Computed values

According to r2SCAN+rVV10, wurtzite GaN with B on 4.17% of the cation sites ((0001) film at +1% biaxial strain, one quasi-random Ga46B2N48 cell) (remark: this method missed its lab check) has an electronic dielectric constant in the basal plane of 5.47 and a high-frequency dielectric constant parallel to the c axis of 5.55.
According to r²SCAN, wurtzite-type Al0.67Sc0.33N with lutetium substituted on 4.17% of the cation sites (zero pressure, one Al30Sc16Lu2N48 SQS) (remark: the same calculation in r2SCAN+rVV10 missed its lab check) has an electronic dielectric constant in the basal plane of 5.05 and a high-frequency dielectric constant parallel to the c axis of 5.28.
According to DFT-LDA, wurtzite AlN with Sc on 25% of the cation sites ((0001) film at +1% biaxial strain, one quasi-random Al36Sc12N48 cell) (remark: the same calculation in r2SCAN+rVV10 missed its lab check) has an electronic dielectric constant in the basal plane of 5.16 and a high-frequency dielectric constant parallel to the c axis of 5.45.
At the DFT-LDA level, wurtzite GaN co-doped with Li (2.08% of cation sites) and Ti (4.17% of cation sites) (zero pressure, one Ga45Ti2LiN48 SQS) (remark: the same calculation in r2SCAN+rVV10 missed its lab check) shows an electronic dielectric constant in the basal plane of 5.84 and a high-frequency dielectric constant parallel to the c axis of 6.05.
At the HSE level, wurtzite GaN with Y on 4.17% of the cation sites (stress-free, one quasi-random Ga46Y2N48 cell) (remark: the same calculation in r2SCAN+rVV10 missed its lab check) shows an electronic dielectric constant in the basal plane of 5.17 and a high-frequency dielectric constant parallel to the c axis of 5.30.
At the GGA-PBEsol level, wurtzite Al0.67Sc0.33N with Ga on 16.7% of the cation sites ((0001) film at +2% biaxial strain, one quasi-random Al24Sc16Ga8N48 cell) (remark: the same calculation in r2SCAN+rVV10 missed its lab check) shows an electronic dielectric constant in the basal plane of 5.67 and a high-frequency dielectric constant parallel to the c axis of 6.03.
At the r²SCAN level, Sc-doped wurtzite GaN (25% of cations replaced), dopants in full columns along [0001] (no applied stress or strain, modeled with a Ga36Sc12N48 cell) (remark: the same calculation in r2SCAN+rVV10 missed its lab check) shows an electronic dielectric constant in the basal plane of 5.68 and a high-frequency dielectric constant parallel to the c axis of 5.76.
At the GGA-PBEsol level, wurtzite Al0.75Sc0.25N with Y on 16.7% of the cation sites ((0001) film at +2% biaxial strain, one quasi-random Al28Sc12Y8N48 cell) (remark: the same calculation in r2SCAN+rVV10 missed its lab check) shows an electronic dielectric constant in the basal plane of 5.77 and a high-frequency dielectric constant parallel to the c axis of 6.09.
At the HSE level, wurtzite AlN co-doped with Mg (25% of cation sites) and Ge (25% of cation sites) (zero pressure, one Al24Mg12Ge12N48 SQS) (remark: the same calculation in r2SCAN+rVV10 missed its lab check) shows an electronic dielectric constant in the basal plane of 4.41 and a high-frequency dielectric constant parallel to the c axis of 4.56.
At the HSE level, wurtzite Al0.75Sc0.25N with Ca on 18.8% of the cation sites and compensating vacancies on 6.25% of the N sites (stress-free, one quasi-random Al27Sc12Ca9N45 cell) (remark: the same calculation in r2SCAN+rVV10 missed its lab check) shows an electronic dielectric constant in the basal plane of 4.82 and a high-frequency dielectric constant parallel to the c axis of 5.22.
At the r2SCAN+rVV10 level, wurtzite-type GaN with scandium substituted on 50% of the cation sites ((0001) epitaxial film, -1% biaxial strain, alloy modeled by one Ga24Sc24N48 SQS) (remark: this method missed its lab check) shows an electronic dielectric constant in the basal plane of 5.85 and a high-frequency dielectric constant parallel to the c axis of 6.08.
According to r²SCAN, wurtzite-type Al0.83Sc0.17N with lutetium substituted on 8.33% of the cation sites (zero pressure, one Al36Sc8Lu4N48 SQS) (remark: the same calculation in r2SCAN+rVV10 missed its lab check) has an electronic dielectric constant in the basal plane of 4.79 and a high-frequency dielectric constant parallel to the c axis of 5.00.
According to DFT-LDA, wurtzite-type GaN with lanthanum substituted on 33.3% of the cation sites (zero pressure, one Ga32La16N48 SQS) (remark: the same calculation in r2SCAN+rVV10 missed its lab check) has an electronic dielectric constant in the basal plane of 7.54 and a high-frequency dielectric constant parallel to the c axis of 7.49.
At the r²SCAN level, wurtzite Al0.75Sc0.25N with Ti on 12.5% of the cation sites and compensating vacancies on 4.17% of the cation sites (stress-free, one quasi-random Al28Sc12Ti6N48 cell) (remark: the same calculation in r2SCAN+rVV10 missed its lab check) shows an electronic dielectric constant in the basal plane of 5.36 and a high-frequency dielectric constant parallel to the c axis of 5.74.
According to r²SCAN, wurtzite-type GaN with indium substituted on 8.33% of the cation sites ((0001) epitaxial film, -3% biaxial strain, alloy modeled by one Ga44In4N48 SQS) (remark: the same calculation in r2SCAN+rVV10 missed its lab check) has an electronic dielectric constant in the basal plane of 5.32 and a high-frequency dielectric constant parallel to the c axis of 5.75.
According to GGA-PBEsol, wurtzite AlN with Ga on 4.17% of the cation sites and Y on 4.17% of the cation sites (stress-free, one quasi-random Al44Ga2Y2N48 cell) (remark: the same calculation in r2SCAN+rVV10 missed its lab check) has an electronic dielectric constant in the basal plane of 4.75 and a high-frequency dielectric constant parallel to the c axis of 4.95.
According to r²SCAN, wurtzite ZnO with Mg on 16.7% of the cation sites ((0001) film at -1% biaxial strain, one quasi-random Zn40Mg8O48 cell) (remark: the same calculation in r2SCAN+rVV10 missed its lab check) has an electronic dielectric constant in the basal plane of 3.92 and a high-frequency dielectric constant parallel to the c axis of 4.02.
At the GGA-PBEsol level, cation-deficient wurtzite AlN with 2.08% of cation sites vacant to compensate O on 6.25% of anion sites (no applied stress or strain, modeled with an Al47N45O3 cell) (remark: the same calculation in r2SCAN+rVV10 missed its lab check) shows an electronic dielectric constant in the basal plane of 4.43 and a high-frequency dielectric constant parallel to the c axis of 4.64.
At the r2SCAN+rVV10 level, wurtzite Zn0.67Mg0.33O with Al on 8.33% of the cation sites and compensating vacancies on 4.17% of the cation sites (stress-free, one quasi-random Zn26Mg16Al4O48 cell) (remark: this method missed its lab check) shows an electronic dielectric constant in the basal plane of 3.47 and a high-frequency dielectric constant parallel to the c axis of 3.54.
At the GGA-PBEsol level, wurtzite-type Zn0.67Mg0.33O containing Zr at 2.08% of cation sites and charge-balancing cation vacancies at 2.08% of cation sites (zero pressure, one Zn30Mg16ZrO48 SQS) (remark: the same calculation in r2SCAN+rVV10 missed its lab check) shows an electronic dielectric constant in the basal plane of 4.06 and a high-frequency dielectric constant parallel to the c axis of 4.17.
At the GGA-PBEsol level, wurtzite-type Ga0.75Sc0.25N with aluminum substituted on 33.3% of the cation sites (zero pressure, one Ga20Al16Sc12N48 SQS) (remark: the same calculation in r2SCAN+rVV10 missed its lab check) shows an electronic dielectric constant in the basal plane of 5.71 and a high-frequency dielectric constant parallel to the c axis of 5.94.
At the HSE level, wurtzite-type Zn0.67Mg0.33O with calcium substituted on 8.33% of the cation sites (zero pressure, one Zn28Mg16Ca4O48 SQS) (remark: the same calculation in r2SCAN+rVV10 missed its lab check) shows an electronic dielectric constant in the basal plane of 3.29 and a high-frequency dielectric constant parallel to the c axis of 3.33.
At the r2SCAN+rVV10 level, wurtzite AlN with In on 16.7% of the cation sites and Gd on 16.7% of the cation sites (stress-free, one quasi-random Al32In8Gd8N48 cell) (remark: this method missed its lab check) shows an electronic dielectric constant in the basal plane of 5.24 and a high-frequency dielectric constant parallel to the c axis of 5.38.
At the DFT-LDA level, wurtzite AlN co-doped with B (4.17% of cation sites) and Y (4.17% of cation sites) (zero pressure, one Al44B2Y2N48 SQS) (remark: the same calculation in r2SCAN+rVV10 missed its lab check) shows an electronic dielectric constant in the basal plane of 4.67 and a high-frequency dielectric constant parallel to the c axis of 4.85.
According to DFT-LDA, wurtzite AlN co-doped with Ga (8.33% of cation sites) and Lu (8.33% of cation sites) (zero pressure, one Al40Ga4Lu4N48 SQS) (remark: the same calculation in r2SCAN+rVV10 missed its lab check) has an electronic dielectric constant in the basal plane of 4.83 and a high-frequency dielectric constant parallel to the c axis of 5.01.
According to GGA-PBEsol, wurtzite-type GaN containing Zr at 6.25% of cation sites and charge-balancing cation vacancies at 2.08% of cation sites (zero pressure, one Ga44Zr3N48 SQS) (remark: the same calculation in r2SCAN+rVV10 missed its lab check) has an electronic dielectric constant in the basal plane of 6.06 and a high-frequency dielectric constant parallel to the c axis of 6.25.
At the GGA-PBEsol level, wurtzite-type Al0.83Sc0.17N with yttrium substituted on 4.17% of the cation sites (zero pressure, one Al38Sc8Y2N48 SQS) (remark: the same calculation in r2SCAN+rVV10 missed its lab check) shows an electronic dielectric constant in the basal plane of 5.15 and a high-frequency dielectric constant parallel to the c axis of 5.36.
According to GGA-PBEsol, wurtzite-type AlN containing Si at 12.5% of cation sites and charge-balancing cation vacancies at 4.17% of cation sites (zero pressure, one Al40Si6N48 SQS) (remark: the same calculation in r2SCAN+rVV10 missed its lab check) has an electronic dielectric constant in the basal plane of 4.55 and a high-frequency dielectric constant parallel to the c axis of 4.78.
According to DFT-LDA, wurtzite ZnO with Mg on 50% of the cation sites ((0001) film at -2% biaxial strain, one quasi-random Zn24Mg24O48 cell) (remark: the same calculation in r2SCAN+rVV10 missed its lab check) has an electronic dielectric constant in the basal plane of 3.66 and a high-frequency dielectric constant parallel to the c axis of 3.78.
At the r2SCAN+rVV10 level, wurtzite Al0.67Sc0.33N with Be on 4.17% of the cation sites and O on 4.17% of the anion sites (stress-free, one quasi-random Al30Sc16Be2N46O2 cell) (remark: this method missed its lab check) shows an electronic dielectric constant in the basal plane of 4.90 and a high-frequency dielectric constant parallel to the c axis of 5.14.
At the r2SCAN+rVV10 level, ZnO (wurtzite, P6_3mc) (film orientation (0001), biaxial strain ε = +2%) (remark: this method missed its lab check) shows an electronic dielectric constant in the basal plane of 4.44 and a high-frequency dielectric constant parallel to the c axis of 4.41.
According to r²SCAN, wurtzite-type Al0.75Sc0.25N with boron substituted on 8.33% of the cation sites ((0001) epitaxial film, -2% biaxial strain, alloy modeled by one Al32Sc12B4N48 SQS) (remark: the same calculation in r2SCAN+rVV10 missed its lab check) has an electronic dielectric constant in the basal plane of 4.86 and a high-frequency dielectric constant parallel to the c axis of 5.06.